- monoclinic benzene (C$_6$H$_6$), at 3 GPa: HSE06+D3 longest C–neighbour distance in the first coordination sphere 1.081 angstrom, volumetric change -17.32 %
- Cr1 Mn1 W2 in Fm$\bar{3}$m: MACE-MPA-0 (machine-learned potential) formation energy per atom 0.07 eV atom⁻¹
- boron nitride (BN) in P$\bar{6}$m2, +1% uniaxial strain along [1-100]: GFN1-xTB (tight binding) ΔE vs. the undeformed cell 2.200 meV atom⁻¹, uniaxial stress (+ tensile, − compressive) 7.561 GPa
- Ba1 Mo1 Se3 in P6$_3$/mmc, at 3 GPa: PBEsol density of states within about 0.2 eV of the Fermi energy 0.445 states/eV per atom, degree of spin polarisation around E$_F$ 56.06 %, largest local magnetic moment (spin contribution) 1.038 μ_B